Within harmonic transition-state theory on rev-vdW-DF2, BH₃* → BH₂* + H* on acac-precovered Ru(0001) (2.5 acac/nm²) (1.59 nm² cell, acac: acetylacetonate) (remark: this method missed its lab check on clean surfaces' barriers; any barrier to entering the layer is left out) is found to have a base-10 logarithm of the reaction probability per incident gas molecule at 300 °C, if not blocked by the layer of 0.0.

Within harmonic transition-state theory on r2SCAN+rVV10//rev-vdW-DF2, the reaction Mo(CH2CHCH2)Cp(CO)2* → Mo(cyclo[CCHCHCHCH])(CH2CHCH2)(CO)2* + H* on Mo(110) precovered with 11.4 H per nm² (A = 1.75 nm²) (remark: the same calculation in rev-vdW-DF2 missed its lab check on clean surfaces' barriers; may be too fast, as any rise to the separated fragments isn't counted) is found to have a base-10 logarithm of the reaction probability per incident gas molecule at 300 °C, if not blocked by the layer of 0.0.

Within harmonic transition-state theory on rev-vdW-DF2, BH₃* → BH₂* + H* on acac-precovered Rh(111) (1.3 acac/nm²) (1.57 nm² cell, acac: acetylacetonate) (remark: this method missed its lab check on clean surfaces' barriers; any barrier to entering the layer is left out) is found to have a base-10 logarithm of the reaction probability per incident gas molecule at 300 °C, if not blocked by the layer of 0.0.

Within harmonic transition-state theory on rev-vdW-DF2, the reaction Al(CH3CH(CH2)CH3)3* → Al(CH3CH(CH2)CH3)2* + CH3CH(CH2)CH3* on Al-terminated θ-CuAl2(001) precovered with 1.6 CH3CH(CH2)CH3 per nm² (A = 1.83 nm²) (remark: this method missed its lab check on clean surfaces' barriers; counts from the reactant's rearranged layer; the top may be too high, as its layer is in a higher form than the reactant's; no saddle, as the path falls straight to the products; may be too fast, as any rise to the separated fragments isn't counted) is found to have a base-10 logarithm of the reaction probability per incident gas molecule at 300 °C, if not blocked by the layer of 0.0.